DFT results

substitutional Mg on an Hf site near the amorphous HfO2/amorphous InGaZn4O7 interface (0.7 Å into the amorphous HfO2 from interface 1, at a site bonded to 5 O) was studied in r²SCAN (remark: one site in one model; a metastable level in HSE06; involves a charge at which the stack's own anions bond to each other; the same calculation in HSE06 missed its lab check), where its thermodynamic charge-state transition energy (+1/0) measured from the valence band top of amorphous InGaZn4O7 equals 0.45 eV and its thermodynamic charge-state transition energy (0/-1) measured from the valence band top of amorphous InGaZn4O7 equals 0.76 eV. W_Zn + H near the interface of amorphous Al2O3 on amorphous InGaZn4O7 (6.9 Å into the amorphous InGaZn4O7 from interface 1) was studied in HISS (remark: one site in one model; the glass itself may hold the carrier; a lower state of another sort isn't counted; not checked against measurements), where its thermodynamic charge-state transition energy (+4/+3) measured from the valence band top of amorphous InGaZn4O7 equals 3.35 eV.